TiNbSb (Pnma, orthorhombic) by HSEsol+SOC → density of states N(E) averaged over approximately E_F ± 0.4 eV 0.386 states/eV per atom, energy per atom referenced to the I4mm structure -33.08 meV atom⁻¹
Sc3IrRhPb (P4mm, tetragonal) by r²SCAN → density of states N(E) averaged over approximately E_F ± 0.4 eV 0.498 states/eV per atom, energy measured from that of the I4/mmm ordering with an unlike-pair fraction of 100% 6.603 meV atom⁻¹
WCo3 (R-3m) by BEEF-vdW → density of states N(E) averaged over approximately E_F ± 0.4 eV 0.816 states/eV per atom, DOS spin polarization near E_F -9.70 %, largest local magnetic moment (spin contribution) 0.442 μ_B
MgIn2GaSn2 (Ibam, orthorhombic) by SOGGA11 (remark: doubtful) → density of states N(E) averaged over approximately E_F ± 0.4 eV 0.369 states/eV per atom
Ta3Nb2CrC6 (P3m1, trigonal), -3% uniaxial strain along [1-100] by LDA → density of states N(E) averaged over approximately E_F ± 0.4 eV 0.414 states/eV per atom, DOS spin polarization near E_F 16.70 %, largest local magnetic moment (spin contribution) 1.468 μ_B
FeZn13 (C2/m), +2.4% biaxial strain in the (001) plane, other dimensions held by r2SCAN+rVV10 → density of states N(E) averaged over approximately E_F ± 0.4 eV 0.279 states/eV per atom
indium antimonide (InSb) (Pmna, orthorhombic) by rSCAN → density of states N(E) averaged over approximately E_F ± 0.4 eV 0.497 states/eV per atom
KLa2MnO5 (Immm, orthorhombic), spins up-up-down by SOGGA → density of states N(E) averaged over approximately E_F ± 0.4 eV 0.231 states/eV per atom, DOS spin polarization near E_F 12.82 %, largest local magnetic moment (spin contribution) 3.578 μ_B, energy difference ΔE with respect to the FM-initialised solution 71.52 meV per Mn atom